## sigma-5 (310)[001] symmetric tilt grain boundary in fcc Ag with Ni impurity, solute replacing Ag at 1.3 Å from the GB plane, coverage of 1 atom per 1.07 nm²
r2SCAN meta-GGA results
remark: this method missed its lab check
segregation energy from a substitutional site in bulk Ag (negative if bound): -0.03 eV